trigonal CdCsSbCl₆ (P312)
functional: DFT-PBEsol
G_Hill: 4.57 GPa
polycrystalline Young's modulus (Hill): 12.37 GPa
C11: 25.15 GPa
C12: 15.77 GPa
C13: 10.39 GPa

tetragonal HgPb₆Se₇ (I4/mmm)
functional: DFT-PBEsol
lowest q = 0 optical phonon frequency ν_opt (minus sign if imaginary): -33.97 cm⁻¹

trigonal CuTa₂CS₂ (P3m1)
functional: DFT-PBEsol
intrinsic resistivity at 300 K: 40.0 μΩ·cm

Na3ClF2 (P-3m1)
functional: r2SCAN+rVV10
volume per atom: 14.8 Å³ per atom

CsGeSbI6 (P312)
functional: r2SCAN0
calculated direct band gap: 3.938 eV

orthorhombic NiCuLa₃ (Cmcm)
functional: DFT-r2SCAN
average nearest-neighbor distance around Ni (CN = 8): 3.087 angstrom

rhombohedral ordered Ta₀.₂₅Nb₀.₇₅S₂ (R3m)
functional: HSE06+D3(BJ)
formation enthalpy: -1.28 eV per atom

cubic AgAuYIn (F-43m)
functional: rSCAN
remark: doubtful
Fermi-surface average of v_F: 7.975 10⁵ m/s

hexagonal BeAuAs (P6₃mc)
functional: PET-MAD-S 1.6 (machine-learned potential)
C11: 128.7 GPa
C12: 163.2 GPa
C13: 50.95 GPa
C33: 92.12 GPa
C44: 24.50 GPa

In5Al2As7 (R3m)
functional: HLE16
hole effective mass (harmonic mean over directions): 0.112 m_0

tetragonal Fe₂TaZr (P4/mmm)
functional: DFT-r2SCAN
formation enthalpy: -0.03 eV per atom

InGa2Al2P5 (I-4m2)
functional: DFT-r2SCAN
hole effective mass (harmonic mean over directions): 0.300 m_0
G_Hill: 49.55 GPa
polycrystalline Young's modulus (Hill): 124.5 GPa
C11: 161.1 GPa
C12: 31.65 GPa

tetragonal Zn₂RuZr₂ (I4/mmm)
functional: PET-OMat-S (machine-learned potential)
C44: 22.94 GPa
Hill-averaged Poisson ratio: 0.365
longitudinal wave speed c_L in a polycrystal: 4.474 km s⁻¹
transverse elastic wave velocity in the polycrystal: 2.064 km s⁻¹
elastic Debye temperature θ_D: 265.5 K

TiNbC2 (Pmm2)
functional: MACE-MPA-0 (machine-learned potential)
remark: doubtful: the cell is unstable against strain in DFT
bulk modulus K: 285 GPa

cubic PdMgTe (F-43m)
functional: rVV10
lowest q = 0 optical phonon frequency ν_opt (minus sign if imaginary): 100.9 cm⁻¹

TaRu3 (P63/mmc)
functional: DFT-PBEsol
lowest q = 0 optical phonon frequency ν_opt (minus sign if imaginary): 49.92 cm⁻¹